Simulation summary

Within HSE06 on r2SCAN geometries, a Ga atom (bonded to 5 O; 2.28 Å from the defect) at interstitial H (charge -1; as a hydroxyl; nearest metals Ga at 2.3 Å, Ga at 2.3 Å, Zn at 2.4 Å, Zn at 2.5 Å and In at 3.2 Å) in InGaZnO<sub>4</sub> quenched into the amorphous state at 270 K ps⁻¹ (remark: such values missed their lab check; a learned potential made the glass; metals trap two of the electrons, and in HSE06 such forms are almost never as stable as charge +1; includes a lasting rearrangement of the glass) is found to have a quadrupole coupling C_Q of ⁷¹Ga of -14.0 MHz.
Within LAK on r2SCAN geometries, a Ga atom (bonded to 5 O; 3.45 Å from the defect) at an O vacancy (charge 0; the missing O was bonded to 1 In and 2 Ga; nearest metals Ga at 1.4 Å, In at 1.7 Å, Ga at 2.9 Å, Zn at 3.3 Å and Ga at 3.4 Å) in amorphous In-Ga-Zn-O (In:Ga:Zn = 1:2:1) (remark: such values missed their lab check; a learned potential made the glass) is found to have a quadrupole coupling C_Q of ⁷¹Ga of 9.3 MHz.
A Ga atom (bonded to 5 O at 1.88 to 2.04 Å) (the lower in coupling of 2 such) in amorphous In-Ga mixed oxide with a molar In-to-Ga ratio of 1:1 (non-defective cell, melt-quench realization 3) was studied in HSE06 on r2SCAN geometries (remark: such values missed their lab check; a learned potential made the glass), where its quadrupole coupling C_Q of ⁷¹Ga equals 13.6 MHz.
A Ga atom (with a share of the trapped electrons; neighbours O at 1.89, 1.94 and 1.97 Å; nearest metal Zn at 2.36 Å; 2.51 Å from the defect) at interstitial H (charge -1; as a hydroxyl; nearest metals Ga at 2.3 Å, Ga at 2.5 Å, Ga at 2.6 Å, Zn at 3.1 Å and Zn at 3.1 Å) in amorphous Ga-Zn mixed oxide with a molar Ga-to-Zn ratio of 1:2 was studied in LAK on r2SCAN geometries (remark: such values missed their lab check; a learned potential made the glass; metals trap two of the electrons, and in HSE06 such forms are almost never as stable as charge +1), where its quadrupole coupling C_Q of ⁷¹Ga equals -26.3 MHz and its field-gradient asymmetry η equals 0.32.